Simulation summary

TiNiSi4 in No. 123, with the lattice vectors of CoNiSi4 by r²SCAN -> theoretical band gap 0.0 eV
potassium (K) in No. 229 by GGA-PBEsol -> density of states within about 0.2 eV of the Fermi level 0.750 states/eV per atom, mean Fermi velocity 8.130 10⁵ m/s, Drude plasma energy (mean over directions) 4.225 eV, resistivity times mean free path, ρλ (mean over directions) 21.84 10⁻¹⁶ Ω m²; vs lab value: plasma energy 3.84 eV (300 K, extrapolated from infrared, Drude fit from infrared)
CdHg2Te3 in No. 5, [100] axis strained uniaxially by +3% by HSE06@PBE -> theoretical band gap 1.3 eV
CrMoO6, free-standing 2D crystal, +1% in-plane biaxial strain by rSCAN (remark: doubtful) -> ionization energy 9.2 eV